DFT results

Within PBEsol on HSE06 geometries, a vacancy of O in HfZrO4 in Pc (polar orthorhombic phase, Hf and Zr in alternate (001) planes, charge -1, spin 1/2, on the O site with 2 Hf and 2 Zr at a mean 2.19 Å, about C1 symmetry, nucleus: Zr with 6 O at 2.10 to 2.26 Å, 3.33 Å from the atom with the most spin) (remark: not checked against measurements) is found to have a ⁹¹Zr quadrupole coupling constant CQ of -35.5 MHz. The F_i–H_i pair in monoclinic zirconia in P21/c (charge +1, spin 1/2, about C1 symmetry, nucleus: Zr with 7 O at 2.06 to 2.33 Å and 1 F at 2.25 Å, 2.23 Å from the atom with the most spin) was studied in PBEsol on HSE06 geometries, where its ⁹¹Zr quadrupole coupling constant CQ equals 25.6 MHz and its N↑ − N↓ in the atom's Voronoi cell equals -0.002 electrons. Within HSE, the point defect Va_Zr in zircon-type ZrSiO4 (charge -3, spin 1/2, about Cs symmetry, nucleus: Zr with 8 O at 2.13 to 2.28 Å, 4.59 Å from the atom with the most spin) (remark: this charge is never the stable one; the state is in doubt) is found to have a ⁹¹Zr quadrupole coupling constant CQ of -21.2 MHz, a η_EFG of 0.11, a N↑ − N↓ in the atom's Voronoi cell of -0.001 electrons and an atomic d spin population ρd (PAW sphere) of -0.001 electrons.